Simulation summary

HSE gives a Co2Pt(1 0 0) slab in Pnma (slab thickness = 7.7 Å) (remark: doubtful: the cells may be in different spin or electronic states, so their differences needn't come from the stated change) a density of states within about 0.2 eV of the Fermi level of 0.252 states/eV per atom, a spin polarisation near the Fermi level of -4.23 % and a largest spin moment on one atom of 2.332 μB.
r²SCAN gives a Ti2WNi(1 1 0) slab in P4/mmm (slab thickness = 6.6 Å) a density of states within about 0.2 eV of the Fermi level of 1.333 states/eV per atom.
LDA (VWN) predicts that an AgCuAu2Sn2(0 0 1) slab in Immm (slab thickness = 6.8 Å) (remark: doubtful) has a density of states within about 0.2 eV of the Fermi level of 0.412 states/eV per atom.
HSEsol gives a TiTa6Nb2(11-20) slab in P-3m1 (slab thickness = 9.2 Å) (remark: doubtful) a density of states within about 0.2 eV of the Fermi level of 0.996 states/eV per atom.
r²SCAN gives a BaCuGa2(0 0 1) slab in Cmcm (slab thickness = 7.1 Å) a density of states within about 0.2 eV of the Fermi level of 0.769 states/eV per atom.
HSE12s gives an Ag2CuIn4(1 1 0) slab in C2/m (slab thickness = 12.2 Å) (remark: doubtful) a density of states within about 0.2 eV of the Fermi level of 0.377 states/eV per atom.
rVV10 predicts that Heusler ScPd2In has a density of states within about 0.2 eV of the Fermi level of 0.528 states/eV per atom and a mean Fermi velocity of 6.150 10⁵ m/s.
WC gives the (101) surface of V8Ru in I4/mmm (11.2 Å film) a density of states within about 0.2 eV of the Fermi level of 1.238 states/eV per atom.